Calculated properties

HSE06+D3(BJ) gives V_S + H near the interface of amorphous SiO₂ on single-layer MoS₂ (within 1L MoS₂, 1.5 Å away from interface no. 1) (remark: one site in one model; not checked against measurements) a H binding energy at fixed charge state q = +1 (free-atom reference, positive = bound) of 3.48 eV, a H binding energy at fixed charge state q = 0 (free-atom reference, positive = bound) of 2.81 eV, an atomic H binding energy (positive if bound), EF at the VBM of single-layer MoS₂ of 3.42 eV and a passivation energy relative to a free H atom (positive for binding), mid-gap Fermi level of monolayer MoS₂ of 2.81 eV.